the aqueous cleavage of the P-F bond of [PH(O)2-F]⁻ by OH⁻, 3 further explicit waters, etchant at 1 mol/L, direct path with no adduct | PBE0-D3(BJ)/SMD//B3LYP-D4 (remark: this method missed its lab check; the change with temperature is unreliable; continuum solvation is poor at so high a charge) | log₁₀(k_TST/s⁻¹) per bond (80 °C, [etchant] = 1 M) -1.2
[VO(H2O2)(O2)(H2O)3]⁺ dissolved in water, distorted pentagonal bipyramidal, singlet, ligand bound by 2 O and 1 OH, protonated at O and coordinated O; ligand, in any protonation state: peroxide | B3LYP-D4/C-PCM with no outer waters | length of the O–H bond to the most positive H atom 0.978 Å | zero-point vibrational energy 303.7 kJ/mol | CN_V 7